Computed values

1. sodium chromium plutonium nitride NaCrPu₂N₄ (space group Cmcm, orthorhombic): r²SCAN formation energy from the elements -1.04 eV/atom
2. monoclinic HfLa<sub>2</sub>N<sub>4</sub>Y (space group P2/m, no. 10): r²SCAN imaginary part of the interband dielectric function at 0.5 eV 1.4, imaginary part of the interband dielectric function at 0.75 eV 2.9, imaginary part of the interband dielectric function at 1 eV 0.69, imaginary part of the interband dielectric function at 1.25 eV 0.31, imaginary part of the interband dielectric function at 1.5 eV 0.27, imaginary part of the interband dielectric function at 2 eV 1.9
3. C12H12Ag2CoN8 (space group P-421c): r²SCAN+rVV10 shifted to the HSE06 gap long-wavelength index of refraction 1.75, clamped-ion dielectric permittivity ε(∞) 3.07, RI at 589 nm 1.78, Δn (long-wavelength limit) 0.019, birefringence at 589 nm 0.017, Abbe value 36
4. Er2Cu2O5 (space group Pna21): r²SCAN+U avg. Bader charge (Er) 2.20 e, avg. Bader charge (Cu) 1.12 e, avg. Bader charge (O) -1.33 e
5. tetragonal K<sub>4</sub>Nb<sub>8</sub>O<sub>34</sub>P<sub>4</sub>Si (space group P-4m2, no. 115): r²SCAN formation energy from the elements -2.77 eV/atom
6. trigonal IrO<sub>6</sub>PtSr (space group P312, no. 149): r²SCAN bulk modulus B 104 GPa
7. tetragonal Fe<sub>2</sub>Hf<sub>3</sub>Rh (space group P4/mmm, no. 123): r²SCAN real permittivity ε′ at 633 nm 4.6, dielectric loss factor ε″ at 633 nm wavelength 19
8. monoclinic Bi<sub>2</sub>NiO<sub>6</sub>Pd (space group P2<sub>1</sub>/c, no. 14): r²SCAN+U ⟨V<sub>Bader</sub>⟩(Bi) 16.7 Å3, ⟨V<sub>Bader</sub>⟩(Ni) 8.8 Å3, ⟨V<sub>Bader</sub>⟩(Pd) 10.8 Å3, ⟨V<sub>Bader</sub>⟩(O) 11.6 Å3
9. (NH4)2(N2H6)(SO4)2 (space group P-1): r²SCAN+rVV10 m*<sub>h</sub> (6° off [1−1−1]) 5.1 m₀, m*<sub>h</sub> (19° off [1−11]) 12 m₀, m*<sub>h</sub> (13° off [110]) 29 m₀
10. orthorhombic AcAg<sub>2</sub>BS<sub>4</sub> (space group I222, no. 23): r²SCAN ⟨V<sub>Bader</sub>⟩(Ag) 19.8 Å3, ⟨V<sub>Bader</sub>⟩(Ac) 24.1 Å3, ⟨V<sub>Bader</sub>⟩(B) 3.8 Å3, ⟨V<sub>Bader</sub>⟩(S) 23.4 Å3
11. tetragonal BaF<sub>5</sub>La (space group P4/mmm, no. 123): r²SCAN electron band mass 12.00 m₀
12. LuRh4B4 (space group I41/acd): r²SCAN nearest-neighbour B–B distance 1.75 Å, shortest Rh–B distance 2.16 Å, shortest Lu–Rh distance 2.88 Å
13. tetragonal Ca<sub>2</sub>Pt<sub>4</sub>Si<sub>3</sub>Zn (space group P-4m2, no. 115): r²SCAN density of states at the Fermi level with spin-orbit coupling 0.49 per eV per atom, cohesive energy including spin-orbit coupling 4.98 eV/atom
14. orthorhombic Cl<sub>3</sub>Cs<sub>2</sub>FH<sub>2</sub> (space group Fmm2, no. 42): r²SCAN+rVV10 ⟨V<sub>Bader</sub>⟩(Cs) 38.2 Å3, ⟨V<sub>Bader</sub>⟩(H) 2.1 Å3, ⟨V<sub>Bader</sub>⟩(Cl) 35.6 Å3, ⟨V<sub>Bader</sub>⟩(F) 21.0 Å3
15. rhombohedral barium magnesium carbonate (space group R-3, no. 148): r²SCAN O quadrupolar coupling magnitude 7.56 MHz, highest zero-field quadrupole resonance frequency of the O nuclei 2.00 MHz
16. CaSi(PO4)2 (space group C2/m): r²SCAN electron effective mass along b 0.51 m₀, electron effective mass along a direction 3° from the reciprocal axis c* 0.52 m₀, m<sub>e</sub>* at 3° from a 0.61 m₀
17. SrMg5Zn3 (space group Cmcm): r²SCAN ⟨V<sub>Bader</sub>⟩(Sr) 23.7 Å3, ⟨V<sub>Bader</sub>⟩(Mg) 9.5 Å3, ⟨V<sub>Bader</sub>⟩(Zn) 46.3 Å3
18. monoclinic N<sub>2</sub>Te<sub>3</sub>Y<sub>4</sub> (space group C2/m, no. 12): r²SCAN+rVV10 theoretical lowest direct bandgap including spin-orbit interaction 0.75 eV
19. orthorhombic Fe<sub>2</sub>ScSi<sub>2</sub> (space group Pbcm, no. 57): HSE theoretical smallest direct gap 0.37 eV
20. cubic InMnPt<sub>6</sub> (space group Fm-3m, no. 225): r²SCAN CIE L* 85, a* (CIELAB colour) -2, CIELAB b* 1, C* (CIELAB color) 3
21. orthorhombic AuHfNiRh (space group Pmmm, no. 47): r²SCAN 5d-projected electron count per Au site in the occupied bands 9.5, occupied Au 5d band center relative to the Fermi level -6.12 eV
22. tetragonal Ga<sub>2</sub>InIr<sub>2</sub> (space group P4/mbm, no. 127): r²SCAN optical reflectivity R at 450 nm 56 %, optical reflectivity R at 550 nm 54 %, optical reflectivity R at 633 nm 53 %, optical reflectivity R at 650 nm 53 %
23. rhombohedral Ca<sub>3</sub>Hf<sub>3</sub>MoN<sub>8</sub> (space group R-3m, no. 166): r²SCAN hydrostatic pressure coefficient of the energy gap -6.7 meV/GPa, theoretical bandgap volume deformation potential α<sub>V</sub> 1.14 eV, theoretical logarithmic volume derivative of the minimum direct bandgap 1.14 eV, bulk modulus (K) 169 GPa
24. tetragonal Fe<sub>5</sub>Ta<sub>4</sub>Ti (space group P4/mmm, no. 123): r²SCAN average interband contribution to Im(ε) in the 800–2500 nm range 25
25. cesium calcium europium antimonide Cs₂CaEuSb₂ (space group P4̄m2, tetragonal): r²SCAN+rVV10 absolute local spin moment on Eu including SOC 6.89 μ_B
26. orthorhombic Ni<sub>2</sub>PdSc<sub>6</sub> (space group Immm, no. 71): r²SCAN imaginary part of the interband dielectric function at 0.5 eV 71, imaginary part of the interband dielectric function at 0.75 eV 42, imaginary part of the interband dielectric function at 1 eV 30, imaginary part of the interband dielectric function at 1.25 eV 31, imaginary part of the interband dielectric function at 1.5 eV 27, imaginary part of the interband dielectric function at 2 eV 20
27. orthorhombic PtRh<sub>5</sub>Zr<sub>2</sub> (space group Pbam, no. 55): r²SCAN principal EFG component V<sub>zz</sub> at the Zr site 0.52 ×10²¹ V/m², asymmetry parameter η of the Zr EFG tensor 0.11, Zr quadrupolar coupling magnitude 2.23 MHz, highest zero-field quadrupole resonance frequency of the Zr nuclei 0.666 MHz
28. monoclinic Na<sub>3</sub>O<sub>6</sub>SmTm<sub>2</sub> (space group C2/m, no. 12): r²SCAN V/N 13.7 Å³ per atom
29. monoclinic AcClS (space group P2<sub>1</sub>/c, no. 14): r²SCAN+rVV10 6d-projected electron count per Ac site in the occupied bands 1.7, 5f-projected electron count per Ac site in the occupied bands 0.4, band center ε_5f − E<sub>VBM</sub> of occupied Ac states -1.92 eV, 3p-projected electron count per S site in the occupied bands 4.6, band center ε_3p − E<sub>VBM</sub> of occupied S states -1.11 eV, 3p-projected electron count per Cl site in the occupied bands 5.4
30. TlSrTaS4 (space group P21/m): r²SCAN+rVV10 shortest Ta–S distance 2.27 Å, shortest Sr–S distance 3.02 Å, shortest Tl–S distance 3.25 Å
31. trigonal Ga<sub>2</sub>Mn<sub>2</sub>S<sub>5</sub> (space group P-3m1, no. 164): r²SCAN+rVV10 shifted to the HSE06 gap ordinary index n<sub>o</sub> at 589 nm (E ⊥ c) 2.68, refractive index at 589 nm for light polarized along c 2.88
32. Sr2PdAu3Ge4 (space group P-4m2): r²SCAN worst-axis ρ<sub>0λ</sub> 29.0 ×10⁻¹⁶ Ω m²